DFT results

Crystal, Symmetry, System, Method, Volume [Å³ per atom]
VTaNbC3, P-3m1, P-3m1 order with 33% unlike pairs, DFT (r2SCAN), 10.5
ordered Mg0.125Cd0.375Zn0.5O, Pm, +1.5% uniaxial strain along [001], MACE-MPA-0 (machine-learned potential), 14.1
La2ScRuO6, P4/mmm, at 6 GPa, MACE-MPA-0 (machine-learned potential), 12.6
TiReTe4, P-6m2, at 3 GPa, rVV10, 25.8